Calculated properties

Formula & Symmetry & Case & Functional & Density of electronic states g(E) within roughly 0.2 eV on either side of the Fermi level [states/eV per atom] & Mean magnitude of the group velocity on the Fermi surface [10⁵ m/s] & Spin polarization around the Fermi energy [%] & Largest single-site spin moment (m$_{max}$) [Bohr magnetons] \\
\hline
TaRhCoZn & F-43m & +3.6% biaxial strain in the (110) plane & r²SCAN & 0.396 & 3.107 & 81.87 & 1.327 \\